First-principles data

interstitial C near the interface of nitrided SiO2 on the polar faces of 4H-SiC, 0.6 Å into the amorphous SiO2 from interface 2, the C face, (000-1), of 4H-SiC against nitrided SiO2, bonded to 1 C + 3 Si at charge +2, bonded to 1 C + 2 Si at charge -4 / HISS (remark: one site in one model; includes a wider rearrangement of the stack; its rebonding leaves an atom further out short of a bond; the defect moves or rebonds away from this site; the same calculation in HSE06 missed its lab check) / effective correlation energy U (charge -1): 0.66 eV